Crystal  Space group  System  Theory  Remark  Result
hexagonal Br3CsV  P63/mmc, no. 194  -  LDA+U  not the ground state  magnetization M 0.60 μB per atom
orthorhombic HgMgTe3Zn  Imm2, no. 44  -  DFT (r2SCAN)  -  electron effective mass m* 0.10 m_e
LaPtSi  I41md  -  DFT (r2SCAN)  -  atomic volume 22.2 Å3/atom
AlInGa2Sb4  P3m1  2 + 2 superlattice  PW91  -  calculated E_gap 0.00 eV
GaInO2  -  2D sheet, two monolayers stacked with a 180° twist, oxygen over hollow sites  HSE03  doubtful  ionization potential 7.88 eV
Zn4TeSeS2  Pm  2 + 2 superlattice  SevenNet-l3i5 (machine-learned potential)  -  ΔHf -0.65 eV per atom
trigonal CoCu2Ni2Rh  P3m1, no. 156  1/1 SL  DFT (LDA)  doubtful: it includes the strain energy of another functional's geometry  ΔHf 0.10 eV per atom
hexagonal CdClHO  P63mc, no. 186  -  DFT (r2SCAN)  doubtful  hole conductivity effective mass (directional harmonic mean) 1.792 m_e
S2Zr  -  2D sheet, parallel-stacked bilayer with S directly above non-interfacial S  PBE+D3(BJ)  -  interlayer binding energy of the bilayer 0.386 J m-2
KLiTaNbO6  R3  2 + 2 superlattice  DFT (PBEsol)  doubtful: the result may have an error that comes from the set-up or the analysis  electron effective mass m* 0.94 m_e
MoSe2  -  2D sheet  r2SCAN+rVV10  -  conduction band minimum below the vacuum level 3.86 eV
hexagonal Br3Cs2I3V2  P-6m2, no. 187  1/1 SL  PET-OMat-S+D3(BJ) (machine-learned potential)  -  atomic volume 35.5 Å3/atom
tetragonal AsIn2P  P-4m2, no. 115  -  BLYP  -  atomic volume 29.7 Å3/atom
trigonal CdSSeZn  P3m1, no. 156  -  DFT (PBE)  -  electron effective mass m* 0.11 m_e
NbSe2  -  2D sheet, two monolayers stacked with a 180° twist, selenium over hollow sites  PBE+D3(BJ)  -  unit-cell edge length a 3.422 Å; ⟨dNN⟩ 2.592 Å; separation of the outermost nuclei along the surface normal 9.494 Å; interlayer separation d (center to center) 6.119 Å
trigonal AlB2InN4  P3m1, no. 156  3/3 SL  DFT (PBEsol)  -  calculated density 4.938 g/cm^3; ⟨dNN⟩ 1.672 Å; unit-cell edge length a 2.934 Å; unit-cell edge length c 29.69 Å; mean interatomic distance between aluminum and its 4 nearest neighbouring atoms 1.847 Å; mean interatomic distance between indium and its 4 nearest neighbouring atoms 2.067 Å